Within r2SCAN+rVV10, WOSe2 (P4/nbm, no. 125) is found to have a V/N of 27.7 Å^3/atom. BeInF3 (Pca2_1, no. 29) was studied in r2SCAN+rVV10, where its V/N equals 14.6 Å^3/atom. Within r2SCAN+rVV10, Ce2BiN2 (I4/mmm, no. 139) is found to have a formation energy from the elements of -1.51 eV/atom. In experiments on PbI2 (P-3m1), the band gap is 2.6 eV (300 K). 2H-lead iodide (P-3m1, no. 164) was studied in HSE, where its computed minimum vertical gap between the valence and conduction bands equals 2.91 eV.